Computed values

BEEF-vdW on rev-vdW-DF2 geometries gives an ordered monolayer of the thiol C4H10S (R-SH → RS* + H*, R = butyl, H* on a surface anion) on bare monoclinic WO3(001) substrate (remark: not checked against measurements; a small difference, which magnifies errors; at one density or more, protons moved, so the layer isn't quite the equation's product) a reaction energy per added molecule (on going from 1.84 to 3.69 per nm², negative if favourable) of -0.9 eV.